Simulation summary

r²SCAN gives MnFe5 in Cmmm an elastic constant (C11) of 273 GPa, an elastic constant (C12) of 47.7 GPa, an elastic constant (C13) of 120 GPa, an elastic constant (C22) of 278 GPa, an elastic constant (C23) of 139 GPa and an elastic constant (C33) of 181 GPa.
r2SCAN+rVV10 gives triclinic C7H11N3O2S in P-1 an electron density of states mass of 5.5 m_e, an effective density of conduction states at 300 K of 3.2e+20 per cm³, a distance to the next conduction band of 0.25 eV, a hole mass of 4.3 m_e, a hole density of states mass of 9.5 m_e and an effective density of valence states at 300 K of 7.3e+20 per cm³.
r²SCAN gives monoclinic Rh3Te2 in P21/m a states at the Fermi level per eV per atom of its element (Rh 4d) of 0.41, a states at the Fermi level per eV per atom of its element (Te 5s) of 0.022 and a states at the Fermi level per eV per atom of its element (Te 5p) of 0.26.
r²SCAN gives ZrAu6In in C2/m a states at the Fermi level of 0.23 per eV per atom.
r²SCAN predicts that monoclinic CuMnGaSe3 in Cm has an elastic constant (C46) of -6.0 GPa.
r2SCAN+rVV10 predicts that La4GeTeS2 in P2/m has an energy of formation of -1.96 eV per atom.
r2SCAN+U+rVV10 gives monoclinic KMgVBr6 in C2/c a mean electron mass of 8.50 electron masses.
HSE gives SnCl2·2H2O in P21/c a theoretical band gap of 4.77 eV.
r²SCAN gives MgZn2-type Mo2Ni3Si a field gradient Vzz (Mo) of -6.43 ×10²¹ V/m², a field gradient's asymmetry (Mo) of 0.00, a quadrupole coupling size (Mo) of 3.42 MHz, a highest NQR line (Mo) of 1.03 MHz, a field gradient Vzz (Ni) of 1.38 ×10²¹ V/m² and a field gradient's asymmetry (Ni) of 0.62.
r²SCAN predicts that Ta2CoNiIr2Zn2 in P-4m2 has a resistivity times mean free path along worst axis of 16.3 ×10⁻¹⁶ Ω m².
r²SCAN gives orthorhombic CrPt5 in Cmmm a volume of 15.0 Å³ per atom.
r²SCAN gives orthorhombic RbPu2F7 in Cmmm a nearest neighbours (Pu–F) of 2.28 Å and a nearest neighbours (Rb–F) of 3.17 Å.
r2SCAN+rVV10 gives triclinic C15H13ClN2S in P-1 a theoretical least direct gap of 2.93 eV.
r2SCAN + SOC gives K3TlCl4 in I4/mmm a r2SCAN gap with the coupling of 3.33 eV.
r²SCAN predicts that CeAuN in P4/nmm has a theoretical least direct gap with spin-orbit coupling of 0.47 eV.
r2SCAN+rVV10 predicts that tetragonal LiPbSb in P4/nmm has an energy above hull of 0.0 meV/atom, a cohesive energy of 2.87 eV/atom, a density of 7.30 g/cm³ and a formation energy with spin-orbit coupling of -0.331 eV/atom.
r2SCAN+rVV10 predicts that monoclinic Ba2InGa2As4 in C2/m has a states at the Fermi level per eV per atom of its element (As 4p) of 0.14.
r²SCAN predicts that Na3Sr(O2)4 in Fmmm has a unscreened plasma energy of free electrons of 1.64 eV, a least unscreened plasma energy over polarisations of 1.04 eV, a lowest plasmon of 1.60 eV, a width of clear window above plasmon of 3.25 eV, a sunlight absorbed by an opaque piece of 63 % and a daylight through a 10 nm film of 100 %.
r2SCAN+U shifted to the HSE06 gap predicts that trigonal InCrVF6 in P312 has a theoretical onset above band gap of 0.11 eV, an onset of direct absorption at 10 per μm of 2.63 eV, a direct absorption at 589 nm of 0.00 per μm and an efficiency of an ideal solar cell 0.5 μm thick by direct absorption of 7.8 %.
r²SCAN predicts that rhombohedral Ba12Sr6Ca in R-3 has an electrons per atom (filled shells, Ba 5p) of 6.0 and a band centre from the Fermi level (filled shells, Ba 5p) of -14.81 eV.
r²SCAN predicts that Mg4PdPt15 in P4/mmm has a resistivity times mean free path along worst axis of 11.4 ×10⁻¹⁶ Ω m².
r²SCAN predicts that Hf4TaC5 in R-3m has an electrons per atom (filled shells, Hf 5d) of 2.8, an electrons per atom (filled shells, Ta 5d) of 3.6, an electrons per atom (filled shells, C 2p) of 3.4 and a band centre from the Fermi level (filled shells, C 2p) of -3.46 eV.
r2SCAN+rVV10 predicts that Rb2CdSiTe4 in I-42m has a field gradient Vzz (Rb) of 5.07 ×10²¹ V/m², a field gradient's asymmetry (Rb) of 0.56, a quadrupole coupling size (Rb) of 16.4 MHz, a highest NQR line (Rb) of 8.60 MHz, a field gradient Vzz (Cd) of -4.33 ×10²¹ V/m² and a field gradient's asymmetry (Cd) of 0.00.
r²SCAN gives cubic K4PbNp3O12 in Im-3m an energy of formation of -2.67 eV per atom.